Computed values

YTOS (Y2Ti2O5S2) (I4/mmm) by r²SCAN (remark: without LO-TO splitting) => ω_max(Γ) 886 cm^-1